Relaxed structures from a DFT study of randomly placed Mg atoms on Mo sites in Mo (Im-3m); 3.0 per 100 lattice sites

They can include metastable forms, forms that only their symmetry keeps from distorting, and reference structures, such as a clean host or a free molecule. Many lattices were held, and may come from another functional. Learned potentials proposed many of the starting structures, and made any amorphous part.

A periodic cell (6 Mg and 194 Mo atoms), relaxed in PBEsol with the lattice free:
200
Lattice="-3.1223 -6.2498 -12.4946 3.1307 -12.4865 6.2389 -14.0627 -1.5523 4.6835" pbc="T T T"
Mo -4.687 -7.817 -10.931
Mo -6.238 -9.37 -9.382
Mo -3.116 -9.373 -9.367
Mo -6.242 -6.247 -9.367
Mo -3.11 -6.247 -9.379
Mo -1.567 -14.052 -7.811
Mo -7.796 -10.919 -7.787
Mo -4.675 -10.935 -7.819
Mo -1.552 -10.928 -7.825
Mo -14.081 -7.776 -7.785
Mo -10.893 -7.777 -7.789
Mo -7.794 -7.802 -7.812
Mo -4.685 -7.812 -7.813
Mo -1.564 -7.804 -7.801
Mo -4.686 -4.686 -7.807
Mo -3.129 -15.616 -6.254
Mo -9.396 -12.516 -6.286
Mo -6.214 -12.524 -6.276
Mo -12.506 -9.355 -6.286
Mo -9.406 -9.335 -6.262
Mo -6.219 -9.34 -6.284
Mo -6.253 -15.62 -6.243
Mo -12.501 -12.484 -6.24
Mo -3.106 -12.492 -6.245
Mo -15.623 -9.361 -6.24
Mo -3.116 -9.375 -6.247
Mo -3.127 -6.252 -6.248
Mo -12.501 -6.21 -6.233
Mo -9.374 -6.247 -6.243
Mo -6.257 -6.241 -6.244
Mo -7.805 -17.197 -4.707
Mo -4.678 -17.17 -4.69
Mo -1.549 -17.18 -4.695
Mo -4.679 -14.054 -4.699
Mo -14.059 -14.039 -4.682
Mo -10.937 -14.049 -4.706
Mo -7.807 -14.032 -4.693
Mo -1.553 -14.05 -4.685
Mo -14.051 -10.922 -4.679
Mo -10.904 -10.929 -4.681
Mg -7.81 -10.928 -4.693
Mo -4.714 -10.924 -4.684
Mo -1.565 -10.926 -4.693
Mo -14.052 -7.813 -4.689
Mo -10.94 -7.808 -4.684
Mo -7.805 -7.832 -4.684
Mo -4.672 -7.797 -4.694
Mo -1.558 -7.805 -4.678
Mo -7.798 -4.677 -4.695
Mo -4.683 -4.68 -4.681
Mo -1.559 -4.683 -4.699
Mo -9.412 -18.714 -3.104
Mo -6.217 -18.702 -3.104
Mo -12.502 -15.605 -3.142
Mo -9.371 -15.609 -3.102
Mo -6.249 -15.606 -3.137
Mo -3.127 -15.605 -3.128
Mo -0.003 -15.608 -3.133
Mo -12.501 -12.488 -3.126
Mo -9.399 -12.506 -3.106
Mo -6.215 -12.513 -3.105
Mo -3.119 -12.485 -3.134
Mo -0.006 -12.492 -3.132
Mo -12.506 -9.374 -3.143
Mo -3.11 -9.37 -3.134
Mo -9.397 -9.331 -3.094
Mo -6.211 -9.347 -3.11
Mo -12.502 -6.25 -3.108
Mo -3.134 -6.251 -3.124
Mo -15.624 -6.236 -3.138
Mo -9.379 -6.231 -3.134
Mo -6.256 -6.238 -3.12
Mo -6.255 -3.13 -3.133
Mo -3.137 -3.124 -3.121
Mo -14.062 -17.165 -1.572
Mo -10.957 -17.182 -1.601
Mo -7.778 -17.182 -1.597
Mo -4.674 -17.171 -1.573
Mo -4.674 -14.059 -1.577
Mo -14.056 -14.045 -1.565
Mo -10.953 -14.015 -1.601
Mo -7.776 -14.019 -1.589
Mo -1.562 -14.05 -1.568
Mo -14.054 -10.925 -1.564
Mo -10.935 -10.911 -1.557
Mo -7.809 -10.922 -1.605
Mo -1.547 -10.934 -1.572
Mo -14.055 -7.8 -1.58
Mo -10.928 -7.79 -1.571
Mo -7.808 -7.801 -1.552
Mo -4.684 -7.803 -1.579
Mo -1.571 -7.817 -1.561
Mo -14.05 -4.679 -1.561
Mo -10.933 -4.671 -1.576
Mo -7.816 -4.687 -1.582
Mo -4.687 -4.679 -1.561
Mo -1.535 -4.687 -1.564
Mo -1.562 -1.556 -1.559
Mo -4.678 -10.931 -1.53
Mo -12.494 -18.737 -0.01
Mo -12.468 -15.611 -0.003
Mg -9.368 -15.603 -0.006
Mo -6.274 -15.617 -0.015
Mo -3.119 -15.617 -0.003
Mo 0.016 -15.611 -0.006
Mo -12.502 -12.477 -0.005
Mo -9.379 -12.511 0.005
Mo -6.274 -12.506 -0.027
Mo -3.094 -12.512 -0.037
Mo 0.015 -12.487 -0.011
Mo -12.498 -9.36 -0.012
Mo -9.382 -9.377 0.001
Mo 0.01 -9.37 -0.006
Mo -6.284 -9.334 -0.026
Mo -3.095 -9.334 -0.035
Mo -9.369 -6.262 -0.015
Mo -0.025 -6.272 0.028
Mo -12.497 -6.234 0.034
Mo -6.25 -6.242 -0.002
Mo -3.133 -6.23 0.001
Mo -9.416 -3.157 -0.022
Mo -6.228 -3.141 -0.034
Mo -3.126 -3.119 0.003
Mo -0.032 -3.09 0.024
Mo -14.088 -7.825 1.53
Mo -10.902 -7.834 1.527
Mo -4.679 -7.833 1.55
Mo -10.934 -4.672 1.498
Mo -7.762 -4.698 1.52
Mo -14.097 -4.645 1.531
Mo -10.958 -17.199 1.576
Mo -7.773 -17.197 1.579
Mo -1.547 -14.054 1.551
Mo -10.965 -14.016 1.58
Mo -7.779 -14.02 1.58
Mo -4.672 -14.012 1.554
Mo 1.566 -14.05 1.562
Mo -14.053 -10.931 1.558
Mo -10.924 -10.921 1.556
Mo -7.782 -10.915 1.55
Mg -4.683 -10.921 1.557
Mo -1.588 -10.923 1.561
Mo 1.561 -10.932 1.552
Mo -7.804 -7.798 1.567
Mo -1.552 -7.794 1.556
Mo -4.665 -4.695 1.568
Mo -1.56 -4.681 1.559
Mg -7.813 -1.553 1.561
Mo -4.711 -1.563 1.554
Mo -12.503 -15.6 3.13
Mo -9.367 -15.603 3.083
Mo -6.238 -15.608 3.112
Mo -12.493 -12.473 3.114
Mo -9.376 -12.477 3.127
Mo -6.273 -12.515 3.135
Mo -3.101 -12.522 3.139
Mo 0.006 -12.493 3.115
Mo -9.384 -9.354 3.111
Mo 0.02 -9.368 3.113
Mo -12.507 -9.334 3.117
Mg -12.497 -6.239 3.119
Mo -9.402 -6.201 3.118
Mo -6.253 -6.247 3.107
Mo -3.128 -6.233 3.112
Mo -0.002 -6.244 3.131
Mo -6.224 -3.153 3.147
Mo -12.467 -3.144 3.124
Mg -9.368 -3.115 3.12
Mo -6.276 -9.339 3.153
Mo -3.093 -9.339 3.152
Mo -4.68 -10.915 4.644
Mo -10.923 -14.048 4.685
Mo -7.806 -14.045 4.666
Mo -4.68 -14.046 4.707
Mo -1.554 -14.045 4.668
Mo -10.935 -10.931 4.671
Mo -7.811 -10.92 4.683
Mo -1.555 -10.921 4.691
Mo 1.563 -10.926 4.677
Mo -10.895 -7.832 4.709
Mo -7.796 -7.81 4.677
Mo -4.682 -7.79 4.677
Mo -1.563 -7.805 4.676
Mo -10.933 -4.673 4.741
Mo -7.779 -4.712 4.705
Mo -9.39 -15.6 6.225
Mo -9.381 -12.476 6.247
Mo -6.27 -12.456 6.213
Mo -3.096 -12.456 6.222
Mo 0.011 -12.489 6.238
Mo -12.496 -9.36 6.245
Mo -9.368 -9.359 6.236
Mo -12.502 -6.233 6.209
Mo -6.246 -9.359 6.26
Mo -10.939 -14.036 7.799
Mo -7.829 -13.993 7.764
Mo -10.922 -10.914 7.8
Mo -7.798 -10.902 7.8
Mo -9.388 -12.481 9.366
Mo -10.933 -14.031 10.916

A periodic cell (6 Mg and 194 Mo atoms), relaxed in PBEsol with the lattice free:
200
Lattice="0.0028 -6.2484 -12.4989 -12.4986 -6.2464 3.1267 -6.242 12.4837 -6.2417" pbc="T T T"
Mo -6.24 6.235 -18.716
Mo -7.831 4.644 -17.213
Mo -12.493 3.109 -15.619
Mo -9.368 3.106 -15.622
Mo -6.237 3.146 -15.62
Mg -6.239 6.235 -15.619
Mo -17.146 -1.601 -14.078
Mo -14.041 -1.568 -14.051
Mo -10.918 -1.574 -14.057
Mo -7.778 -1.571 -14.054
Mg -4.677 -1.569 -14.052
Mo -10.922 1.545 -14.061
Mo -4.677 1.522 -14.057
Mo -17.149 1.581 -14.087
Mo -14.046 1.555 -14.055
Mo -10.941 4.674 -14.054
Mo -7.806 1.547 -14.046
Mo -7.835 4.645 -14.034
Mo -15.583 -6.219 -12.506
Mo -12.48 -6.249 -12.484
Mo -6.268 -3.157 -12.46
Mo -3.085 -3.158 -12.47
Mo -15.614 -3.128 -12.482
Mo -12.504 -3.138 -12.488
Mo -9.379 -3.125 -12.475
Mo -15.643 -0.011 -12.5
Mo -12.497 -0.015 -12.495
Mo -9.371 0.002 -12.502
Mo -6.276 0.017 -12.475
Mo -3.097 0.027 -12.458
Mo -15.608 3.114 -12.494
Mo -12.484 3.112 -12.496
Mo -9.36 3.116 -12.507
Mo -6.247 3.111 -12.5
Mo -9.37 6.238 -12.489
Mo -6.238 6.235 -12.518
Mo -6.239 9.361 -12.486
Mo -10.957 -4.72 -10.958
Mo -7.779 -4.715 -10.958
Mo -1.587 -4.658 -10.963
Mo -4.674 -1.56 -10.955
Mo -10.965 -1.54 -10.962
Mo -7.784 -1.544 -10.955
Mo -14.084 -7.809 -10.926
Mo -10.94 -7.822 -10.934
Mo -7.808 -7.816 -10.936
Mo -4.69 -7.803 -10.931
Mo -14.058 -4.685 -10.937
Mo -4.682 -4.684 -10.924
Mo -17.154 -1.603 -10.893
Mo -14.058 -1.573 -10.936
Mo -14.046 1.546 -10.921
Mo -17.149 1.582 -10.905
Mo -10.93 1.561 -10.947
Mo -7.807 1.559 -10.907
Mo -4.687 1.566 -10.93
Mo -14.049 4.673 -10.931
Mo -10.921 4.672 -10.936
Mo -7.799 4.677 -10.943
Mo -4.686 4.679 -10.917
Mo -7.804 7.796 -10.917
Mo -12.482 -9.367 -9.375
Mo -9.368 -9.37 -9.369
Mo -12.494 -6.252 -9.373
Mo -6.233 -6.253 -9.377
Mo -9.371 -6.227 -9.367
Mo -3.091 -6.245 -9.376
Mo -15.619 -3.118 -9.367
Mo -12.474 -3.12 -9.362
Mg -9.371 -3.124 -9.366
Mo -6.279 -3.132 -9.36
Mo -3.137 -3.117 -9.363
Mo -9.388 -0.066 -9.392
Mo -15.605 -0.004 -9.376
Mo -12.498 0.004 -9.376
Mo -6.212 -0.028 -9.388
Mo -3.111 -0.003 -9.357
Mo -15.624 3.11 -9.379
Mo -12.519 3.114 -9.378
Mo -9.42 3.149 -9.396
Mo -6.216 3.146 -9.399
Mo -12.485 6.233 -9.366
Mo -6.255 6.248 -9.372
Mo -9.364 6.254 -9.37
Mo -6.249 9.361 -9.365
Mo -14.049 -7.805 -7.8
Mo -10.932 -7.807 -7.81
Mo -7.817 -7.814 -7.814
Mo -14.066 -4.693 -7.802
Mo -10.965 -4.716 -7.776
Mo -7.781 -4.709 -7.782
Mo -4.686 -4.689 -7.813
Mo -1.59 -4.657 -7.784
Mo -14.07 -1.576 -7.815
Mo -10.966 -1.554 -7.775
Mo -4.677 -1.572 -7.815
Mo -1.56 -1.556 -7.809
Mo -7.788 -1.504 -7.778
Mo -10.943 1.527 -7.847
Mo -17.185 1.551 -7.805
Mo -14.061 1.551 -7.778
Mg -7.812 1.558 -7.813
Mo -4.715 1.554 -7.807
Mo -17.177 4.674 -7.806
Mo -14.06 4.678 -7.807
Mo -10.952 4.699 -7.834
Mo -7.767 4.706 -7.842
Mo -4.666 4.677 -7.792
Mo -10.928 7.794 -7.808
Mo -7.798 7.811 -7.796
Mo -12.497 -6.254 -6.257
Mo -6.253 -6.242 -6.251
Mo -9.366 -3.138 -6.275
Mo -3.119 -3.121 -6.251
Mo -15.654 -0.036 -6.273
Mo -12.487 -0.037 -6.278
Mo -15.64 3.146 -6.276
Mo -12.43 3.136 -6.272
Mo -3.114 3.114 -6.256
Mo -6.247 6.253 -6.251
Mo -12.497 -9.396 -6.248
Mo -9.377 -6.257 -6.241
Mo -15.611 -3.139 -6.247
Mo -12.494 -3.133 -6.232
Mo -6.238 -3.13 -6.243
Mo -9.403 -0.023 -6.205
Mo -6.218 -0.025 -6.212
Mo -3.117 -0.001 -6.242
Mg -9.369 3.115 -6.238
Mo -6.219 3.16 -6.216
Mo -15.613 6.241 -6.239
Mo -12.496 6.244 -6.245
Mo -9.367 6.211 -6.242
Mo -9.365 9.356 -6.245
Mo -6.25 9.356 -6.247
Mo -10.933 -7.797 -4.685
Mo -14.065 -4.68 -4.679
Mo -10.935 -4.682 -4.675
Mo -7.813 -4.684 -4.678
Mo -4.685 -4.686 -4.691
Mo -10.925 -1.577 -4.679
Mo -7.813 -1.578 -4.674
Mo -4.691 -1.559 -4.686
Mo -1.563 -1.562 -4.687
Mo -14.045 -1.537 -4.686
Mo -10.987 1.53 -4.663
Mo -7.775 1.516 -4.658
Mo -17.154 1.555 -4.678
Mg -14.057 1.559 -4.683
Mo -4.666 1.567 -4.682
Mo -14.061 4.648 -4.68
Mo -17.182 4.682 -4.687
Mo -10.954 4.705 -4.654
Mo -7.781 4.699 -4.659
Mo -4.676 4.68 -4.657
Mo -14.053 7.788 -4.679
Mo -10.923 7.808 -4.683
Mo -7.803 7.796 -4.679
Mo -4.686 7.795 -4.682
Mo -3.088 3.092 -3.153
Mo -12.494 -6.25 -3.134
Mo -9.362 -6.254 -3.119
Mo -12.5 -3.133 -3.112
Mo -9.374 -3.125 -3.13
Mo -6.25 -3.128 -3.124
Mo -3.122 -3.122 -3.124
Mo -15.649 -0.036 -3.097
Mo -12.464 -0.036 -3.088
Mo -9.356 -0.003 -3.104
Mo -6.249 -0.01 -3.11
Mo -3.128 -0.007 -3.121
Mo -15.648 3.143 -3.087
Mo -12.469 3.145 -3.089
Mo -9.367 3.119 -3.144
Mo -6.272 3.087 -3.129
Mo -15.608 6.243 -3.127
Mo -12.49 6.244 -3.12
Mo -9.374 6.235 -3.116
Mo -6.269 6.273 -3.146
Mo -14.056 -4.688 -1.558
Mo -10.936 -4.687 -1.557
Mo -7.81 -4.684 -1.555
Mo -14.059 -1.571 -1.557
Mo -10.933 -1.56 -1.562
Mo -7.81 -1.558 -1.559
Mo -4.677 -1.562 -1.557
Mo -1.557 -1.557 -1.57
Mo -14.056 1.56 -1.577
Mo -10.929 1.561 -1.555
Mo -7.816 1.561 -1.559
Mo -4.69 1.589 -1.554
Mo -1.556 1.558 -1.566
Mo -12.497 -6.244 0.007
Mo -12.488 -3.119 0.007
Mo -9.367 -3.127 0.01
Mo -6.242 -3.121 0.002
Mo -9.369 -0.003 0.003
Mo -6.251 -0.007 0.003
Mo -3.135 -0.009 -0.002
Mo -10.934 -4.686 1.555

A periodic cell (6 Mg and 194 Mo atoms), relaxed in PBEsol with the lattice free:
200
Lattice="0.0002 12.4914 6.2501 0.0032 6.2416 -12.4918 -15.6302 -0.0018 0.0031" pbc="T T T"
Mo -12.502 6.242 -12.476
Mo -9.368 6.236 -12.481
Mo -14.071 7.801 -10.938
Mo -10.939 7.793 -10.928
Mo -7.808 7.795 -10.934
Mo -4.681 7.814 -10.922
Mo -1.563 7.819 -10.922
Mo -15.622 6.248 -9.366
Mo -12.495 6.242 -9.356
Mo -9.375 6.243 -9.367
Mo -6.255 6.231 -9.366
Mo -3.128 6.207 -9.367
Mo -3.121 9.349 -9.374
Mo -12.503 9.363 -9.361
Mo -9.373 9.364 -9.357
Mo -6.244 9.361 -9.363
Mo 0.001 9.361 -9.365
Mo -9.374 12.48 -9.366
Mo -6.26 12.49 -9.362
Mo -15.596 12.463 -9.337
Mo -3.153 12.46 -9.337
Mo -14.067 4.672 -7.796
Mo -10.972 4.711 -7.834
Mo -7.795 4.706 -7.826
Mo -4.709 4.709 -7.784
Mo -1.532 4.707 -7.786
Mo -14.063 7.801 -7.809
Mo -10.94 7.805 -7.808
Mo -7.815 7.81 -7.806
Mo -4.688 7.812 -7.803
Mo -1.561 7.807 -7.808
Mo -14.065 10.931 -7.812
Mo -10.939 10.925 -7.799
Mo -7.81 10.933 -7.818
Mo -4.684 10.929 -7.814
Mo -1.563 10.925 -7.795
Mo -10.935 14.042 -7.795
Mo -4.691 14.045 -7.817
Mo -1.557 14.05 -7.84
Mo -14.059 14.053 -7.794
Mo -7.811 14.052 -7.81
Mo -0.005 6.239 -6.25
Mo -6.249 15.616 -6.258
Mo -15.618 3.119 -6.241
Mo -12.474 3.125 -6.246
Mg -9.397 3.129 -6.228
Mo -3.138 3.122 -6.248
Mo -12.512 6.245 -6.236
Mo -9.367 6.219 -6.241
Mo -6.242 6.235 -6.245
Mo -3.125 6.249 -6.246
Mo -12.494 9.366 -6.238
Mo -9.373 9.359 -6.238
Mo -6.248 9.35 -6.242
Mo -3.124 9.369 -6.248
Mo -0.001 9.364 -6.244
Mo -12.504 12.492 -6.246
Mo -9.375 12.488 -6.249
Mo -6.246 12.488 -6.214
Mo -3.12 12.488 -6.241
Mo -0.003 12.49 -6.23
Mo -15.625 15.612 -6.242
Mo -12.499 15.609 -6.235
Mo -9.372 15.608 -6.225
Mo -3.124 15.607 -6.209
Mo -14.068 4.68 -4.677
Mo -7.791 4.709 -4.652
Mo -4.712 4.704 -4.703
Mo -1.532 4.715 -4.7
Mo -14.065 7.801 -4.673
Mo -10.936 7.818 -4.687
Mo -7.814 7.803 -4.676
Mo -4.688 7.797 -4.684
Mo -1.565 7.816 -4.675
Mo -14.068 10.927 -4.683
Mo -10.943 10.933 -4.667
Mo -7.843 10.897 -4.715
Mo -4.652 10.887 -4.718
Mo -1.555 10.925 -4.682
Mo -14.051 14.046 -4.673
Mo -10.943 14.048 -4.68
Mo -4.682 14.048 -4.746
Mo -1.526 14.02 -4.718
Mo -7.845 14.072 -4.712
Mo -14.052 17.164 -4.673
Mo -10.933 17.164 -4.689
Mo -7.822 17.169 -4.678
Mo -4.718 17.205 -4.709
Mo -1.53 17.203 -4.712
Mo -10.974 4.71 -4.648
Mo -12.514 3.125 -3.117
Mo -9.367 3.127 -3.149
Mo -6.217 3.112 -3.122
Mg -3.122 3.122 -3.118
Mo -0.031 3.121 -3.117
Mo -15.627 6.243 -3.135
Mo -12.504 6.244 -3.114
Mo -6.254 6.248 -3.127
Mo -3.129 6.206 -3.129
Mo -9.378 6.251 -3.11
Mo -12.504 9.366 -3.121
Mo -9.38 9.363 -3.127
Mo -6.254 9.389 -3.112
Mo -3.118 9.357 -3.128
Mo 0.003 9.364 -3.126
Mo -12.483 12.491 -3.127
Mo -9.334 12.484 -3.129
Mg -6.243 12.472 -3.13
Mo -3.152 12.523 -3.115
Mo 0.003 12.482 -3.105
Mo -12.511 15.611 -3.119
Mo -9.366 15.61 -3.08
Mo -6.208 15.57 -3.124
Mg -3.118 15.612 -3.118
Mo -0.032 15.612 -3.119
Mo -14.056 1.564 -1.569
Mo -10.94 1.569 -1.552
Mo -7.828 1.564 -1.558
Mo -14.058 4.685 -1.559
Mo -7.824 4.679 -1.555
Mo -14.062 7.808 -1.552
Mo -10.938 7.802 -1.564
Mo -7.814 7.795 -1.559
Mo -4.689 7.808 -1.566
Mo -14.071 10.932 -1.559
Mo -1.556 10.931 -1.567
Mo -14.065 14.048 -1.551
Mo -10.974 14.03 -1.582
Mo -7.818 14.057 -1.557
Mo -4.719 1.531 -1.533
Mo -1.531 1.532 -1.53
Mo -10.943 4.683 -1.548
Mo -4.72 4.71 -1.532
Mo -1.535 4.713 -1.532
Mo -1.562 7.818 -1.533
Mo -10.949 10.92 -1.523
Mo -7.839 10.892 -1.538
Mo -4.653 10.895 -1.531
Mo -4.684 14.047 -1.508
Mo -1.525 14.023 -1.536
Mo -6.253 0.001 -0.002
Mo -12.505 3.123 0.006
Mo -9.377 3.117 -0.004
Mo -6.252 3.122 0.012
Mo -3.125 3.114 -0.022
Mo 0.001 3.111 0.014
Mo -15.601 6.22 -0.021
Mo -12.497 6.237 0.005
Mo -9.375 6.237 0.008
Mo -6.257 6.248 -0.002
Mo -3.154 6.22 -0.024
Mo -12.521 9.336 -0.019
Mo -9.348 9.343 -0.027
Mo -15.609 9.398 -0.021
Mo -6.25 9.368 0.009
Mo -3.154 9.392 -0.026
Mo -12.543 12.508 -0.021
Mo -9.346 12.548 -0.018
Mo -6.236 12.487 -0.028
Mo -3.124 12.49 0.007
Mo -0.012 12.499 0.011
Mo -6.295 15.605 0.005
Mo -4.71 14.027 1.549
Mo -1.539 14.018 1.544
Mo -14.066 4.678 1.559
Mo -10.942 4.688 1.568
Mo -7.813 4.68 1.557
Mo -4.691 4.679 1.567
Mo -1.564 4.712 1.572
Mo -14.104 7.806 1.574
Mo -10.953 7.839 1.568
Mo -7.805 7.804 1.564
Mo -4.66 7.805 1.556
Mg -1.568 7.808 1.563
Mo -14.029 10.938 1.57
Mg -10.933 10.934 1.56
Mo -7.847 10.929 1.573
Mo -4.703 10.931 1.567
Mo -1.558 10.897 1.558
Mo -10.969 13.995 1.6
Mo -7.793 14.039 1.599
Mo -14.07 14.062 1.563
Mo -12.492 6.239 3.123
Mo -12.524 9.336 3.15
Mo -6.251 9.369 3.122
Mo -6.248 12.48 3.114
Mo -3.13 12.531 3.122
Mo -0.005 12.492 3.126
Mo -9.348 9.338 3.152
Mo -15.609 9.394 3.152
Mo -3.153 9.405 3.161
Mo -12.532 12.509 3.158
Mo -9.351 12.512 3.161
Mo -14.078 10.926 4.697
Mo -10.944 10.933 4.656
Mo -7.804 10.931 4.698
Mo -4.682 10.913 4.683
Mo -1.565 10.927 4.681
Mo -3.125 12.483 6.248
Mo -0.003 12.488 6.248
